Computed values

Calculations on the sodium thallium fluoride NaTlF4 (P3, No. 143) with r2SCAN+rVV10 yield a V/N of 11.7 A^3/atom.
With DFT (r2SCAN), we obtain for the (001) surface of CuP15 (P-1) an ionisation energy of 5.62 eV.
With DFT (r2SCAN), we obtain for ordered In0.25Al0.75N (Cm, No. 8) a V/N of 11.6 A^3/atom.
With r2SCAN+rVV10, we obtain for the (001) surface plane of potassium gallium selenide KGaSe2 (C2/c, No. 15) a surface energy σ of 0.31 J/m2.